Computed values

compound, space group, system, method, result
cubic GaZnCu₂, Fm-3m, -, r²SCAN, partial DOS of Cu 3d states at EF per eV and Cu atom 0.056; partial DOS of Zn 3d states at EF per eV and Zn atom 0.007; partial DOS of Ga 4s states at EF per eV and Ga atom 0.052; partial DOS of Ga 4p states at EF per eV and Ga atom 0.31
rock-salt americium(III) nitride, -, -, r²SCAN, volume-normalized absorption cross section of a small nanosphere in water (400–700 nm) 14 μm²/μm³; volume-normalized absorption cross section of a small nanosphere in water (700–1350 nm) 15 μm²/μm³
orthorhombic Rh₂NiTa₂, Cmc2₁, -, r²SCAN, Ta 5d PDOS per atom integrated over occupied states 3.8; occupied Ta 5d band centre relative to EF -3.33 eV; Ni 3d PDOS per atom integrated over occupied states 8.8; occupied Ni 3d band centre relative to EF -2.09 eV; Rh 4d PDOS per atom integrated over occupied states 8.2; occupied Rh 4d band centre relative to EF -3.57 eV
LaGa3Ge, Cmcm, -, r²SCAN, volume-normalized absorption cross section of a small nanosphere in water (400–700 nm) 12 μm²/μm³; volume-normalized absorption cross section of a small nanosphere in water (700–1350 nm) 3.2 μm²/μm³
orthorhombic Ni₃Rb₂Se₄, Fmmm, -, r2SCAN+rVV10, energy separation ΔE to the next valence band 0.27 eV
BaPd2Al, P63/mmc, -, r²SCAN, ⟨V_Bader⟩(Ba) 28.8 Å^3; ⟨V_Bader⟩(Pd) 27.0 Å^3; ⟨V_Bader⟩(Al) 12.6 Å^3
MoSb4O12, I4/mmm, -, r2SCAN+U, second-order elastic constant C11 365 GPa; second-order elastic constant C12 78.5 GPa; second-order elastic constant C13 40.3 GPa; second-order elastic constant C33 486 GPa; second-order elastic constant C44 85.8 GPa; second-order elastic constant C66 97.7 GPa
monoclinic ordered Na₁.₅Li₀.₅SnO₃, C2/m, -, r²SCAN, principal EFG component Vzz at the Li site 0.026 ×10²¹ V/m²; (Vxx − Vyy)/Vzz at the Li site 0.24; absolute value of the nuclear quadrupole coupling constant of lithium 0.025 MHz; highest ν_NQR(Li) 0.013 MHz; principal EFG component Vzz at the Sn site 3.66 ×10²¹ V/m²; (Vxx − Vyy)/Vzz at the Sn site 0.17
orthorhombic Bi₂Pd₈Sc, Immm, -, r²SCAN, NN Sc–Pd separation 2.77 Å; Pd–Pd nearest-neighbor distance 2.78 Å; NN Pd–Bi separation 2.79 Å
La4IrTe2Se, P2/m, 193Ir Mössbauer spectrum, r2SCAN+rVV10, Ir IS vs. Ir metal 3.47 mm/s
monoclinic SnNi₃Li₄O₈, C2/m, -, r2SCAN+U, electron DOS mass mde 3.1 m_e; effective conduction band density of states (300 K) 1.3e+20 cm^-3; spacing of the two lowest conduction bands in the spin channel of the CBM 0.23 eV; ΔE from CBM to opposite-spin CBM 1.57 eV; hole mass 1.6 m_e; hole density-of-states effective mass 1.4 m_e
tetragonal AlPd₆Mg, P4/mmm, -, r²SCAN, G 39.1 GPa; Young's modulus 109 GPa; lateral contraction ratio ν 0.39; volumetric mass density 9.65 g/cm³; bulk modulus B 161 GPa; AU 4.3